CCSD(T)//ωB97X-D3(BJ) run on gaseous BeI, name: beryllium monoiodide (remark: not checked against measurements) finished: vertical ionization energy = 8.31 eV, adiabatic ionization energy = 8.25 eV, vertical electron affinity = 1.24 eV, adiabatic electron affinity = 1.47 eV, anion vertical detachment energy = 1.76 eV
r2SCAN-D4//ωB97X-D3(BJ) run on gaseous BeMe, name: methylberyllium (remark: not checked against measurements) finished: vertical ionization energy = 7.94 eV, adiabatic ionization energy = 7.93 eV, vertical electron affinity = 0.37 eV, adiabatic electron affinity = 0.41 eV, anion vertical detachment energy = 0.41 eV
B2GP-PLYP-D3(BJ)//ωB97X-D3(BJ) run on gaseous MoCl2Br3, name: tribromodichloromolybdenum (remark: not checked against measurements) finished: vertical ionization energy = 8.55 eV, vertical electron affinity = 3.29 eV, adiabatic electron affinity = 3.95 eV, anion vertical detachment energy = 3.96 eV
r2SCAN-D4//ωB97X-D3(BJ) run on gaseous CH2=CHCN, name: acrylonitrile (remark: this method's mean absolute error is over its lab check's limit) finished: vertical ionization energy = 10.71 eV
ωB97M-V//ωB97X-D3(BJ) run on gaseous CoOI2, name: diiodooxocobalt (remark: not checked against measurements; the double hybrid and the other functionals disagree; a ground state's spin is unsure) finished: vertical ionization energy = 9.10 eV
r2SCAN-D4//ωB97X-D3(BJ) run on gaseous RuCl, name: ruthenium monochloride (remark: not checked against measurements; includes a large, rough spin-orbit shift) finished: vertical ionization energy = 8.16 eV, adiabatic ionization energy = 8.05 eV, adiabatic electron affinity = 1.51 eV
B2GP-PLYP-D3(BJ)//ωB97X-D3(BJ) run on gaseous OBr2, name: oxygen dibromide (remark: not checked against measurements) finished: vertical ionization energy = 10.17 eV, vertical electron affinity = 1.51 eV, adiabatic electron affinity = 2.47 eV, anion vertical detachment energy = 3.66 eV
B2GP-PLYP-D3(BJ)//ωB97X-D3(BJ) run on gaseous HfCl(OH)3, name: chlorotrihydroxohafnium (remark: not checked against measurements) finished: vertical ionization energy = 11.13 eV, adiabatic ionization energy = 10.65 eV
r2SCAN-D4//ωB97X-D3(BJ) run on gaseous AlBrI, name: bromoiodoaluminium (remark: not checked against measurements) finished: vertical ionization energy = 8.29 eV, vertical electron affinity = 1.72 eV, adiabatic electron affinity = 2.33 eV, anion vertical detachment energy = 2.76 eV
CCSD(T)//ωB97X-D3(BJ) run on gaseous Cu(CO)2, name: dicarbonylcopper (remark: not checked against measurements) finished: vertical ionization energy = 5.88 eV, adiabatic ionization energy = 5.82 eV, vertical electron affinity = 0.73 eV, adiabatic electron affinity = 0.84 eV, anion vertical detachment energy = 0.88 eV
B2GP-PLYP-D3(BJ)//ωB97X-D3(BJ) run on gaseous GaMe2F, name: fluorodimethylgallium finished: vertical ionization energy = 10.31 eV
B2GP-PLYP-D3(BJ)//ωB97X-D3(BJ) run on gaseous Mg(vinyl)2, name: divinylmagnesium (remark: not checked against measurements) finished: vertical ionization energy = 8.86 eV, adiabatic ionization energy = 8.40 eV, adiabatic electron affinity = 0.25 eV, anion vertical detachment energy = 0.80 eV
ωB97M-V//ωB97X-D3(BJ) run on gaseous InMe(tBu), name: (tert-butyl)(methyl)indium (remark: not checked against measurements) finished: vertical ionization energy = 6.58 eV, adiabatic ionization energy = 5.67 eV, vertical electron affinity = 0.98 eV, adiabatic electron affinity = 1.36 eV, anion vertical detachment energy = 1.56 eV
CCSD(T)//ωB97X-D3(BJ) run on gaseous ZnHCl, name: chlorohydridozinc (remark: not checked against measurements) finished: vertical ionization energy = 11.55 eV, adiabatic ionization energy = 11.33 eV, adiabatic electron affinity = 0.21 eV, anion vertical detachment energy = 1.32 eV
r2SCAN-D4//ωB97X-D3(BJ) run on gaseous Sn(SiH3)4, name: tetrakis(silyl)tin (remark: not checked against measurements) finished: vertical ionization energy = 8.95 eV, adiabatic ionization energy = 8.26 eV, adiabatic electron affinity = 0.73 eV, anion vertical detachment energy = 1.84 eV
B2GP-PLYP-D3(BJ)//ωB97X-D3(BJ) run on gaseous AlMe2(SiCl3), name: dimethyl(trichlorosilyl)aluminium (remark: not checked against measurements) finished: vertical ionization energy = 9.41 eV, adiabatic ionization energy (the cation is rearranged) = 8.33 eV, vertical electron affinity = 0.37 eV, adiabatic electron affinity = 1.06 eV, anion vertical detachment energy = 1.89 eV